Computed values

Within rev-vdW-DF2 with HSE06 band edges, Ta at an interstitial site in polar orthorhombic hafnium oxide [Pca2_1] (with the pure elements as reservoirs) (remark: a lower state may be missing; not checked against measurements) is found to have a midgap formation energy of 5.45 eV and an equilibrium charge state for a mid-gap Fermi level of 3 e. The reaction MoO2Cl2 → MoO2Cl* + Cl* at a full inhibitor layer of butylphosphonic acid (bound by BuPO3H2 → PC4H10O3* + ½ H2; 5.9 per nm²) on bare Mo(110) surface (1.54 nm² cell, gas at 10 Pa) was studied in transition-state theory on optB88-vdW//r2SCAN+rVV10 (remark: not checked against measurements; from a constrained structure, not a true saddle; its electronic state is in doubt; the adsorbed precursor is ionized, so this holds only at about one per cell; the inhibitors move aside, over an unknown barrier; with estimated vibrations), where its log10(k/s⁻¹) from the adsorbed state at 400 °C equals -33.2. Within r²SCAN, B-for-Si substitution at the (211) twin boundary in C11b MoSi2 (substituting for Si 2.0 Å from the boundary plane, one solute atom per 0.85 nm²) (remark: not checked against measurements) is found to have an energy of the segregated solute minus that of the solute on a substitutional site in bulk MoSi2 of -0.33 eV. Within CCSD(T)//ωB97X-D3(BJ), gaseous CoOI (name: iodooxocobalt) (remark: not checked against measurements) is found to have an adiabatic ionization energy (rearranged cation) of 9.58 eV and an EA_adiab of 2.87 eV. The reaction MoCl5 → MoCl4* + Cl* at a full inhibitor layer of trichloro(propyl)silane (bound by Si(nPr)Cl3 → SiC3H7* + 3 Cl*; 1.3 per nm²), less one molecule per cell, on bare W(110) (1.48 nm² cell) was studied in r2SCAN+rVV10 (remark: the inhibitors move aside, over an unknown barrier), where its reacting Mo-Cl distance at the transition state equals 2.77 Å, its reacting Mo-W distance at the transition state equals 2.81 Å and its reacting Cl-W distance at the transition state equals 2.46 Å. Within r²SCAN, a Ga atom (with a share of the trapped electrons; neighbours O at 1.87, 1.89 and 1.92 Å; nearest metal Zn at 2.46 Å; 3.07 Å from the defect) at interstitial H (charge -1; as a hydroxyl; nearest metals Zn at 2.7 Å, In at 2.7 Å, Ga at 3.0 Å, Ga at 3.1 Å and In at 3.2 Å) in a-InGaZnO4 (low density, 5.24 g/cc) (remark: a learned potential made the glass; metals trap two of the electrons, and in HSE06 such forms are almost never as stable as charge +1; includes a lasting rearrangement of the glass) is found to have an excess s-electron population in the atomic sphere over that of the same atom in the absence of the defect of 0.06. Within r²SCAN, a Be-on-Si substitution in alpha-quartz silica (net spin 0 μB at charge 0 and 1 μB at charge -1) (remark: the spin is unsure; a lower electronic state was found; such values missed their lab check) is found to have a Franck–Condon energy E_FC in final charge state 0, from the ground-state geometry of initial charge state -1 of 0.75 eV and a Franck–Condon energy E_FC in final charge state -1, from the ground-state geometry of initial charge state 0 of 4.61 eV. The reaction SiH2CH3* + H* → SiH2* + CH4(g) (elimination from an adsorbed fragment; the group's CH3 leaves with the other site's H) at neighbouring atoms of two dimers in one row (Si-SiH2CH3 and Si-H) on Si(001)-(2×1):H surface, apart from the reacting sites (2.36 nm² cell) was studied in transition-state theory on ωB97M-V//r2SCAN+rVV10 (remark: not checked against measurements), where its log10 k (k in s⁻¹) at 400 °C equals -10.1, its log10 k (k in s⁻¹) at 600 °C equals -4.9, its log10 k (k in s⁻¹) at 800 °C equals -1.6 and its log10 k (k in s⁻¹) at 1000 °C equals 0.7. Within HSE, a Sb-on-N substitution in hexagonal gallium nitride (charge +2, spin 1, about C1 symmetry, nucleus: Ga with 3 N at 1.89 to 1.90 Å and 1 Sb at 2.51 Å, 2.51 Å from the atom with the most spin) (remark: the ground state is unsure; the isotropic part lacks core polarization) is found to have a ⁶⁹Ga principal hyperfine coupling constant (smallest in magnitude) of -21.6 MHz, a middle principal value of A(⁶⁹Ga) by magnitude of -79.3 MHz and a principal value of A(⁶⁹Ga) with the greatest magnitude of -79.3 MHz. Within GGA-PBEsol, Ru self-adatom on hcp Ru(10-12) (ideal cut, lowest-energy termination) (remark: the same calculation in r2SCAN missed its lab check) is found to have a migration barrier along [010] of 1.07 eV, an activation energy Q for diffusion in the [010] direction, including formation and migration of 1.48 eV, an E_m (⊥ [010]) of 2.04 eV and a Q (E_form + E_mig, diffusion ⊥ [010]) of 2.45 eV. Within a collision-limit estimate on ωB97M(2)//PBE0-D3(BJ), the gas-phase reaction [Y(NCO)3]2 → 2 Y(NCO)3 (remark: not checked against measurements; the dimer is a loose pair) is found to have a log10 of an upper bound on the high-pressure rate constant in s⁻¹ at 200 °C of -7.6, a log10 of an upper bound on the high-pressure rate constant in s⁻¹ at 300 °C of -3.0 and a log10 of an upper bound on the high-pressure rate constant in s⁻¹ at 400 °C of 0.3. cluster of 6 Rh atoms on Cu(111) (lowest form found, unreacted with the surface) was studied in r2SCAN+rVV10 (remark: this method missed its lab check; the program warned about an electronic state), where its detachment energy of one atom to an isolated adatom equals 1.75 eV.